When cleavage of the Si–O bond in Si(OH)F$_2$-OH by HF in combination with H$_3$PO$_4$, in aqueous solution (3 additional explicit water molecules, 1 M preassociated etchant, associative pathway) is calculated with LC-ωPBE-D3(BJ)/SMD//B3LYP-D4 (remark: this method missed its lab check; a structure keeps a stray imaginary mode), the Gibbs free energy of TS3 (Si-O bond cleavage) relative to the separated reactants at 25 °C is 28.5 kJ mol⁻¹.